When potassium incorporated on the scandium sublattice (K_Sc) in cubic O3Sc2 in Ia-3, cubic (substitutional 8a site bonded to 6 O, mean bond length at the site 2.12 Å, chemical-potential limit that minimises the formation energy, μ_K − μ_K(elemental) = -1.91 eV, μ_Sc − μ_Sc(elemental) = -8.01 eV) is calculated with r2SCAN with HSE06 band edges + a polaron self-interaction correction (remark: not converged with the cell's size; not checked against measurements), the formation energy at the VBM for charge state -1 is 5.58 eV.
When Gd on Al's site in AlSb in F-43m (in the growth that favours it most, with chemical potentials relative to the elements of -2.35 eV for Gd and 0 eV for Al) is calculated with r2SCAN+rVV10 with HSE06 band edges (remark: the defect may not keep this charge in a larger cell; the guest's 4f shell is frozen; not checked against measurements), the formation energy at the VBM for charge state -2 is 6.14 eV.